First-principles data

We ran r2SCAN on an O atom (bonded to 3 In; 3.45 Å from the defect) at an O vacancy (charge 0; the missing O was bonded to 3 In; nearest metals In at 1.5 Å, In at 1.9 Å, In at 2.6 Å, In at 3.0 Å and In at 3.5 Å) in non-crystalline In–Ga–Zn oxide with [In]:[Ga]:[Zn] = 10:1:1 (remark: not checked against measurements; a learned potential made the glass; with the core hole its sign may differ) and found that its O 1s binding energy shift in the initial-state approximation, relative to the O mean in the pristine film is 0.17 eV and its initial-state contribution to the O 1s binding energy shift, referenced to the same atom with no defect present is 0.14 eV. When the reaction HCOOH → CHO2* + H* (by C-H scission, on the surface's metal atoms) on clean TiN(100) surface (simulation cell cross-section 1.16 nm²) is calculated with RPBE//r2SCAN+rVV10 (remark: not checked against measurements), the E(adsorbed products) − E(separated reactants), with the surface annealed is 0.35 eV. We ran binary-encounter-Bethe (BEB) theory on Hartree-Fock orbitals with an ωB97M-V threshold on gaseous CFCl (name: chlorofluoromethylene) (remark: not checked against measurements) and found that its electron energy E_max at peak ionization cross section is 86 eV. We ran transition-state theory on optB88-vdW//r2SCAN+rVV10 on tricarbonyl(2,3-dimethylbutadiene)ruthenium adsorbed on a full inhibitor layer of bis(dimethylamino)dimethylsilane (bound by SiMe2(NMe2)2 → SiC6H17N2* + ½ H2; 1.9 per nm²), less one molecule per cell, on clean (0001) facet of Ru (simulation cell cross-section 1.57 nm²) (remark: not checked against measurements; with estimated vibrations) and found that its activation energy of non-dissociative desorption at 250 °C (Arrhenius) is 3.03 eV, its log10 of the first-order rate constant for molecular desorption in s⁻¹ at 150 °C is -16.3, its log10 of the first-order rate constant for molecular desorption in s⁻¹ at 250 °C is -9.4 and its log10 of the first-order rate constant for molecular desorption in s⁻¹ at 350 °C is -4.7. When a freestanding 1.13-nm-thick (110)-oriented thin film of MoSi2 in I4/mmm, no. 139 (slab of 5 atomic layers, ordered O adlayer (5.6 atoms/nm²) on the top surface) is calculated with r2SCAN, the density of states at the Fermi energy per conductor atom is 0.260 states/(eV atom). When the OH⁻ + C DEA channel of gaseous C(OH) is calculated with r2SCAN-D4//ωB97X-D3(BJ) (remark: not checked against measurements), the thermodynamic energy threshold E_thr at 0 K is 3.95 eV. We ran rev-vdW-DF2 on r2SCAN+rVV10 geometries on the reaction B-N + NH3 → B-NH2 + H-N of one molecule with one B-N bond in amorphous sp²-bonded BN (at one 1.48 Å bond picked for a low transition state, with the attacked B bonded to 3 N, and the leaving N to 3 B at angles of 102° and 143° to the bond) (remark: the same calculation in r2SCAN+rVV10 missed its lab check on reaction energies; the glass is a bond-switching model; other bonds change too) and found that its net reaction energy E_rxn (reference: molecule in vacuum and empty glass matrix, negative values favorable) is -2.49 eV. We ran transition-state theory on rev-vdW-DF2//r2SCAN+rVV10 on the reaction Ru(EtCp)* + H2 → RuH(EtCp)* + H* (with that H on an atom that held the fragment) on non-crystalline TiO2 with 4.1 OH groups per square nanometre and Ru(EtCp) grafted onto O by reaction of 1,1′-diethylruthenocene with a surface O-H group (EtCpH eliminated) (1.46 nm² supercell, gas pressure 10 Pa) (remark: not checked against measurements; includes a rearrangement of the surface; one patch of a glass that a learned potential made; the adsorbed molecule has a nearly broken bond; the product can fall back, so it assumes a further step that takes 1 s) and found that its base-10 logarithm of the per-site net rate in s⁻¹ at 150 °C, assuming no competing reactions is -6.3, its base-10 logarithm of the per-site net rate in s⁻¹ at 250 °C, assuming no competing reactions is -7.1, its base-10 logarithm of the per-site net rate in s⁻¹ at 350 °C, assuming no competing reactions is -7.6 and its base-10 logarithm of the per-site net rate in s⁻¹ at 450 °C, assuming no competing reactions is -8.1.